NaLaTe₂ (R3̄m) / DFT (r2SCAN) / a-axis lattice constant 4.638 Å / lattice constant c 22.40 Å / density 4.979 g/cc / nearest-neighbor distance averaged over all atoms 3.251 Å / closest atom–atom distance 3.237 Å